Computed values

## amorphous SiO2 with 4.1 OH per nm², HfI4 adsorbed on a full inhibitor layer of trimethoxy(propyl)silane (bound by Si(nPr)(OMe)3 + H* → SiC5H13O2* + CH4O; 2.8 per nm²), less one molecule per cell,, 1.45 nm² cell
optB88-vdW//r2SCAN+rVV10 results
remark: not checked against measurements; one patch of a glass that a learned potential made; the slab has a lower form
molecular adsorption energy (negative if bound): -1.41 eV

## β-Si3N4(0001) with 6.0 OH/nm² and 6.0 NH/nm², H2 adsorbed on a full inhibitor layer of (dimethylamino)trimethylsilane (bound by SiMe3(NMe2) + H* → SiC3H9* + C2H7N; 2.0 per nm²), 1.50 nm² supercell
r2SCAN+rVV10 results
remark: this method missed its lab check on layers' densities and losses; the slab has a lower form
molecular adsorption energy (negative if bound): -0.02 eV

## bare (0001) face of ruthenium, RuO4 adsorbed on a full inhibitor layer of 1,2,4-triazole (bound by triazole → C2H3N3*; 3.8 per nm²), less one molecule per cell,, 1.57 nm² supercell
rev-vdW-DF2//r2SCAN+rVV10 results
remark: not checked against measurements
molecular adsorption energy (negative if bound): -3.44 eV